First-principles data

Calculations on K₂AgI [#166] with HSE yield a calculated minimum direct band gap of 1.97 eV.
With r2SCAN0, we obtain for PbCl2-type barium bromochloride a calculated minimum direct band gap of 7.17 eV, a theoretical density of 4.17 g/cm^3 and a formation energy with respect to competing phases of 72 meV per atom. Measurements on BaBrCl (Pnma) find a density of 4.5 g/cm³ (Eu-doped).
Calculations on Rh2O3(II)-type gallia with HSE yield a calculated minimum direct band gap of 4.46 eV. Experiment gives Ga2O3 (β, C2/m) a smallest direct gap of 4.9 eV (ARPES).
With HSE, we obtain for La₂NiCoO₆ [#148] a calculated minimum direct band gap of 2.40 eV and a theoretical density of 7.20 g/cm^3.
Calculations on 1T-Sc₂CCl₂ [#164] with HSE yield a calculated minimum direct band gap of 2.01 eV.
With HSE, we obtain for RbYSe₂ [#194] a calculated minimum direct band gap of 3.62 eV.
With HSE, we obtain for bismuth trisulfide [#167] a calculated minimum direct band gap of 1.81 eV. When Bi2S3 (Pnma) is measured, the smallest direct gap is 1.7 eV (electrodeposited film).
With rVV10, we obtain for AsHBr₂ [#4] a calculated minimum direct band gap of 2.08 eV.